DFT results

Q: What does MS-PBEl give for MnPtO<sub>3</sub> (space group R-3)?
A: The net magnetization is 0.00 μB per atom.

Task: estimate the r²SCAN+D3(BJ) result for Nb<sub>3</sub>VTe<sub>8</sub> (space group P-6m2).
Answer: electronic density of states near the Fermi level (within about 0.4 eV) 0.458 states/eV per atom, spin polarisation in the vicinity of the Fermi level -7.29 %, Hill shear modulus 22.80 GPa, Hill Young's modulus E<sub>H</sub> 56.53 GPa, C<sub>11</sub> 99.19 GPa and C<sub>12</sub> 31.09 GPa

Q: What does PET-OMat-S (machine-learned potential) give for SrScS<sub>2</sub> (space group Imma) (P-1 ordered phase)?
A: The volume per atom is 22.3 Å3/atom.

Task: estimate the GGA-PBEsol result for Bi<sub>2</sub>CN<sub>2</sub>O<sub>2</sub> (space group P-3m1) ((10-10) biaxial strain, ε<sub>∥</sub> = +2.4%, ε<sub>⊥</sub> = 0).
Answer: energy relative to the unstrained structure 12.03 meV per atom and average in-plane stress (tensile positive) 5.248 GPa

Q: What does DFT-LDA give for CH<sub>3</sub>Cl (space group P2<sub>1</sub>/c) (under 2 GPa)?
A: The hole conductivity effective mass (directional harmonic mean) is 1.518 m0.

Task: estimate the RPA@r²SCAN result for Ti<sub>3</sub>NbB<sub>4</sub> (space group R-3m).
Answer: E<sub>f</sub> -0.41 eV/atom

Task: estimate the GGA-PBEsol result for Mg<sub>4</sub>MnCd<sub>3</sub>S<sub>4</sub>Te<sub>4</sub> (space group Cm) (uniaxial strain ε = +4.5% along [010]) (remark: doubtful).
Answer: hole conductivity effective mass (directional harmonic mean) 0.842 m0

Task: estimate the PET-OMat-S (machine-learned potential) result for TiNb2CrN4 (space group R3m).
Answer: Hill shear modulus 116.7 GPa, Hill Young's modulus E<sub>H</sub> 307.4 GPa, C<sub>11</sub> 440.6 GPa, C<sub>12</sub> 219.6 GPa, C<sub>13</sub> 213.7 GPa and C<sub>33</sub> 361.7 GPa

Q: What does DFT-LDA give for NbCoSe<sub>2</sub> (space group P-4m2) (biaxially strained by +3.6% in the (001) plane)?
A: The volume per atom is 20.5 Å3/atom.

Q: What does GGA-PBEsol give for MnFe2Co4Ni2 (space group P3m1) (remark: doubtful)?
A: The incompressibility is 211 GPa.

Q: What does AM05 give for LiCrS<sub>2</sub> (space group C2/m) (under 3 GPa)?
A: The net magnetization is 0.00 μB per atom.

Q: What does GGA-PBEsol give for Ti<sub>3</sub>Au<sub>5</sub> (space group P4/mmm) (+1.5% [001]/[100] shear strain)?
A: The τ is 1.104 GPa.

Q: What does r²SCAN give for TaCu<sub>2</sub> (space group Fmmm)?
A: The volume per atom is 13.7 Å3/atom.

Q: What does r²SCAN give for LiAuSe (space group Cmcm)?
A: The E<sub>f</sub> is -0.71 eV/atom.

Q: What does GW (G₀W₀@r²SCAN) give for ZnAl<sub>4</sub>As<sub>4</sub>S (space group R3m)?
A: The computed direct gap E<sub>g</sub>,dir is 2.601 eV.

Q: What does r²SCAN give for Pb<sub>5</sub>SnS<sub>5</sub>Se (space group Pm) (uniaxial strain ε = -2% along [100])?
A: The energy relative to the unstrained structure is 1.435 meV per atom and the applied uniaxial stress (σ > 0 for tension) is -0.875 GPa.

Task: estimate the r²SCAN result for Ag<sub>2</sub>As<sub>2</sub>S<sub>7</sub> (space group C2/m) (constrained to the Ag<sub>2</sub>P<sub>2</sub>S<sub>7</sub> lattice).
Answer: average nearest-neighbor distance ⟨d<sub>NN</sub>⟩ 2.215 angstrom and ⟨d⟩ from the As site to its 4 NNs 2.177 angstrom

Q: What does TPSS give for Ag7Ga2 (space group P-3m1) (+1% uniaxial strain along [0001])?
A: The electronic density of states near the Fermi level (within about 0.2 eV) is 0.272 states/eV per atom.

Task: estimate the MS2 result for As5P3 (space group P1) (P1 order with 42% unlike pairs) (remark: doubtful: it includes the strain energy of another functional's geometry).
Answer: E<sub>f</sub> 0.04 eV/atom

Task: estimate the WC result for Li<sub>2</sub>InBS<sub>4</sub> (space group I-4).
Answer: computed energy band gap 2.94 eV

Q: What does r²SCAN give for PbGe3C2 (space group P3m1)?
A: The electronic density of states near the Fermi level (within about 0.2 eV) is 0.115 states/eV per atom.

Q: What does GGA-PBEsol give for Fe<sub>6</sub>GaGe (space group P4/mmm)?
A: The incompressibility is 207 GPa.

Task: estimate the EAM (force field) result for Ta<sub>5</sub>Au<sub>3</sub> (space group P4/mmm) (remark: doubtful: it relaxed to a cell whose proportions differ from the given one's by over 8%).
Answer: C<sub>11</sub> 281.4 GPa, C<sub>12</sub> 32.19 GPa, C<sub>13</sub> 119.2 GPa, C<sub>33</sub> 189.7 GPa and C<sub>44</sub> 30.95 GPa

Task: estimate the GW (G₀W₀@r²SCAN) result for Al4B2N2As3P (space group P1).
Answer: computed energy band gap 1.06 eV

Q: What does GGA-PBEsol give for PbAs<sub>2</sub>O<sub>6</sub> (space group P-31m) (under 7.5 GPa) (remark: without LO-TO splitting)?
A: The highest phonon wavenumber at q = 0 (without LO–TO splitting) is 746 cm^-1.

Task: estimate the HSE result for NaBe<sub>2</sub>Zn<sub>2</sub>P<sub>3</sub> (space group R3m) (R3m site ordering, fraction of unlike pairs = 67%).
Answer: computed energy band gap 1.07 eV

Q: What does PET-OMat-S (machine-learned potential) give for Ni<sub>5</sub>CuGe<sub>2</sub> (space group R-3m)?
A: The lowest optical phonon frequency at Γ (imaginary shown as negative) is 70.02 cm^-1.

Task: estimate the rSCAN result for wurtzite AlAs (space group P63mc) (+2% uniaxial strain along [0001]).
Answer: electron effective mass 0.30 m0
In the lab, unstrained AlAs (F-43m) shows an electron mass of 0.34 m_e (300 K, density-of-states, per valley).

Task: estimate the LAK result for Pt<sub>5</sub>Zn<sub>3</sub> (space group Cmmm) (remark: doubtful: it includes the strain energy of another functional's geometry).
Answer: E<sub>f</sub> -0.49 eV/atom

Task: estimate the r²SCAN+D3(BJ) result for C<sub>2</sub>H<sub>3</sub>N (space group Cmc2<sub>1</sub>) (under 3 GPa).
Answer: computed energy band gap 6.25 eV

Task: estimate the GGA-PBEsol result for Fe<sub>3</sub>CoMn<sub>2</sub> (space group C2/m) (biaxially strained by +1.6% in the (001) plane) (remark: doubtful).
Answer: unit-cell edge length a 7.920 angstrom, unit-cell parameter b 3.489 angstrom, unit cell dimension c 4.890 angstrom, calculated density 8.812 g/cc, average nearest-neighbor distance ⟨d<sub>NN</sub>⟩ 2.424 angstrom and shortest Fe–neighbor distance in the first coordination shell 2.430 angstrom

Q: What does OFR2 give for FeF<sub>3</sub> (space group Pm-3m) (+−+− spin arrangement)?
A: The maximum atom-resolved spin moment is 4.166 μ_B and the energy relative to the FM-initialized state is -118.4 meV per Fe atom.
Experiment gives FeF3 (pyrochlore, Fd-3m) an ordered moment of 3.32 μB (for Fe, neutron diffraction).